First-principles data

With BLYP, we obtain for Ag6Cu3Pd3Sn4 (No. 8) (remark: doubtful: it includes the strain energy of another functional's geometry) a formation energy referenced to the Pmm2 phases of Cu3Ag3Sn2 and Ag3Pd3Sn2 of -14.96 meV/atom. Calculations on Ag6CuPd5Sn4 (No. 42) with BLYP (remark: doubtful: it includes the strain energy of another functional's geometry) yield a formation energy referenced to the Pmm2 phases of Cu3Ag3Sn2 and Ag3Pd3Sn2 of -11.77 meV/atom.